Calculated properties

| formula | space group | system | functional | on-site force constant of Na (in any direction) [eV/Å²] |
|---|---|---|---|---|
| zinc-blende GaAs | F-43m | interstitial Na, charge +1 | PBEsol | 5.6 |